Simulation summary

Stillinger-Weber (force field) run on Hg3 Te5 Zn2 in Imm2 finished: bulk modulus K = 46 GPa
r2SCAN run on P1 Rh1 Ti1 in P31m, arsenic-for-phosphorus substitution (next to 6 Rh and 3 Ti), 1 in 9 finished: unit-cell parameter a = 6.270 angstrom, lattice parameter c = 3.674 angstrom, average of the 9 shortest interatomic distances from the doping site = 2.544 angstrom, relative change in volume per atom = 1.183 %
rVV10 run on ScTl5S4 in C2/m, sheet, 1 layer finished: electron affinity (EA) = 4.00 eV
r2SCAN run on Mg1 S1 Se1 Zn1 in Cm, aluminum-for-zinc substitution (site 1 of 3), 1 in 9 finished: calculated max. energy gap near EF = 2.664 eV, calculated energy gap between occupied and unoccupied states = 0.000 eV
PBEsol run on Co5PdNi6 in Cmmm, neutral Co vacancy (site 2 of 3), 36-atom cell finished: N(E) within ~0.4 eV of EF = 1.147 states/eV per atom, spin polarization near the Fermi level = -66.68 %, total spin moment per cell = 37.39 μ_B, maximum local spin moment = 1.861 μ_B
HSE06 run on Al1 C2 Fe2 Mg1 Ni4 in I4/mmm (remark: doubtful: a missing or small moment may come from starting with too little spin, or none) finished: ΔHf = 0.09 eV/atom
LDA run on YMn2B2 in I4/mmm, (100) surface, 5.1 Å film (remark: doubtful: it includes the strain energy of another functional's geometry) finished: surface energy γ = 3.22 J m-2
r2SCAN run on (010) Ga1 Te5 Y6 surface in C2/m, 12.8 Å film finished: N(E) within ~0.2 eV of EF = 0.605 states/eV per atom
HSE06 run on (110) Hf3 Te1 surface in I-4, 7.9 Å film finished: calculated band gap Eg = 0.00 eV
r2SCAN run on (001) Sc2 Se1 Si1 surface in Cmcm, 3.7 Å film finished: average nearest-neighbour interatomic distance = 2.589 angstrom, film thickness measured between the outermost atomic centers = 2.593 angstrom, separation of the closest pair of atoms = 2.446 angstrom
optB88-vdW run on HfSnPtSe6 in R3, sheet, 1 layer (remark: doubtful: it includes the strain energy of another functional's geometry) finished: ΔHf = -0.55 eV/atom
r2SCAN run on Sr3PtAl2InSn2 in Amm2 finished: average distance between Al and its 6 nearest neighbours = 2.905 angstrom